Calculated properties

Within r²SCAN+rVV10, Hf(NMe2)4 adsorbed on fluorinated monoclinic ZrO2(001), with 7.5 bridging F per nm² (molecularly adsorbed at 0.93 per nm²) is found to have a shortest interfacial N-Zr bond, adsorbate N to substrate Zr of 2.27 Å, a shortest interfacial Hf-F bond, adsorbate Hf to substrate F of 2.37 Å, a shortest interfacial Hf-O bond, adsorbate Hf to substrate O of 2.17 Å, a largest Hf-N bond length change upon adsorption of 0.283 Å, a largest C-N bond length change upon adsorption of 0.036 Å and a largest C-H bond length change upon adsorption of -0.012 Å.